r²SCAN ΔSCF on r²SCAN+rVV10 geometries gives a surface Hf atom (bonded to 4 F and 4 O; 2.2 Å below the adsorbate-free surface's top heavy atom) beside intact adsorbed Mo(CO)6 on fluorinated (1̄11) face of monoclinic-phase HfO₂ carrying 18.3 fluorine atoms per square nanometer (coverage 0.76 per nm²) (remark: its lab check passed, but had no case like this; the surface is metastable, as it has a lower form; a bond of the surface opens; less sure for a transition metal in a compound) a Hf 4f7/2 CLS in the initial-state approximation, relative to the substrate peak of 0.65 eV.
rev-vdW-DF2 gives AlH2(CH3CH(CH3)O) adsorbed on Al-terminated γ-TiAl(110) (remark: some starts fell apart, so it may be short-lived) a shortest adsorbate-surface Al-Al bond length of 2.66 Å, a minimum bond length from adsorbed-species aluminum to surface titanium of 2.83 Å, a minimum bond length from adsorbed-species oxygen to surface aluminum of 1.87 Å, a minimum bond length from adsorbed-species hydrogen to surface aluminum of 1.75 Å, a d(C–C) in the adsorbate of 1.52 Å and a length of the Al–O bond in the adsorbed state of 1.86 Å.
transition-state theory on RPBE with PBEsol's prefactor gives a single Cu adatom at a type-A step edge (square microfacet) of Rh(111) (remark: the same calculation in r2SCAN+rVV10 missed its lab check on barriers; the prefactor is assumed, and may be tenfold off) a step-edge exchange rate per path for adatom descent at 25 °C of 0.11 s⁻¹, a step-edge exchange rate per path for adatom descent at 100 °C of 49 s⁻¹, a step-edge exchange rate per path for adatom descent at 250 °C of 54000 s⁻¹ and a step-edge exchange rate per path for adatom descent at 400 °C of 2.6e+06 s⁻¹.
r²SCAN+rVV10 gives SiH2(NHtBu)2 adsorbed on bare W(110) (coverage 0.67 per nm², intact) (remark: this method missed its lab check) an adsorption energy E_ads (negative = exothermic) of -4.04 eV.
r²SCAN+rVV10 predicts that (2,4-dimethylpentadienyl)(ethylcyclopentadienyl)ruthenium adsorbed on bare Cu2O(111) (coverage 0.81 per nm², intact) (remark: the surface is metastable, as it has a lower form) has a surface deformation energy of 0.73 eV, an adsorbate distortion energy of 0.48 eV, an interaction energy between the deformed adsorbate and the deformed surface of -2.93 eV and an Ec^nl contribution to E_ads of -0.86 eV.
DD-r²SCAN + one-dimensional multiphonon theory with HSE06 coupling gives a Ge dopant on an Al site (GeAl) in 2H-AlN (net spin 1 μB at charge 0 and 0 μB at charge -1) (remark: one charge is never the lowest (negative U); one vibration describes it poorly; near or past the s-wave limit, so it only shows fast capture; depends on where the coupling is taken; such values missed their lab check badly, and real capture can be far faster) a direct multiphonon-emission cross section for conduction-band electron capture at room temperature, q = 0 of 2.6e-13 cm².
LC-ωPBE-D3(BJ)/SMD//B3LYP-D4 with no outer waters predicts that the aqueous conversion of [Ba(HO2)(OH)(H2O)6] (distorted dodecahedral, singlet, ligand bound by 1 O, protonated at O) to [Ba(HO2)(OH)(H2O)3] (trigonal prismatic, singlet, ligand bound by 1 O and 1 OH, protonated at coordinated O) (balanced by liquid water; ligand, in any protonation state: peroxide) (remark: not checked against measurements) has a standard Gibbs energy change (ΔG°, 25 °C) of -7.6 kJ mol⁻¹.
r²SCAN+rVV10 gives vacancy-compensated Sb-doped Pca2₁ Hf₀.₅Zr₀.₅O₂, Sb on 6.25% of cation sites and vacancies on 1.56% of O sites (stress-free, one quasi-random Hf15Zr15Sb2O63 cell) an average transverse effective charge Z*T of Sb of 4.46 e, an average transverse effective charge Z*T of Hf of 5.27 e, an average transverse effective charge Z*T of Zr of 5.34 e and an average transverse effective charge Z*T of O of -2.67 e.
HSE06 predicts that an O vacancy (charge +1; the missing O was bonded to 2 Ga and 1 Zn; nearest metals Ga at 1.9 Å, Zn at 2.3 Å, Ga at 2.4 Å, Ga at 2.9 Å and Ga at 3.3 Å) in amorphous GaZnO_x (Ga/Zn = 2/1) (remark: not checked against measurements; a learned potential made the glass) has a relative energy referenced to the average of the two adjacent charge states (if positive, not stable at any Fermi level) of 0.84 eV.
HSE06 ΔSCF gives an O atom (bonded to 3 Zn at 1.90 to 2.03 Å and 1 Hf at 2.42 Å; 2.6 Å from the defect's centre; 1.2 Å into the amorphous InGaZn4O7 from the interface) at an O vacancy with added NH (charge 0; 1.2 Å into the amorphous InGaZn4O7 from the interface) in a stack of amorphous HfO₂/amorphous InGaZn₄O₇ heterostructure (remark: atoms' shifts narrowly missed their lab check; one small model of the interface) a change in the same atom's O 1s binding energy on introducing the defect of -0.05 eV.
RPBE//r²SCAN+rVV10 gives the reaction AlH* + F* + H2(g) → AlH2* + HF(g) at a top Al atom (originally bonded to 5 F) on amorphous AlF₃ (a-AlF₃) (1.39 nm² cell) (remark: not checked against measurements; a state may be metastable; one site of one small amorphous model) a reaction energy ΔE for taking up the ligand of 1.80 eV.
ωB97M-V/SMD//B3LYP-D4 with no outer waters predicts that aqueous [Ce(C2O4)(OH)(H2O)4] (distorted capped trigonal prismatic, doublet, ligand bound by 2 carboxyl O; ligand, in any protonation state: oxalate) (remark: a structure keeps a stray imaginary mode) has a HOMO energy of -8.291 eV, a LUMO level (possibly a diffuse orbital) of 0.395 eV, an implicit solvation energy of -425.6 kJ mol⁻¹ and a net dipole moment of 33.25 D.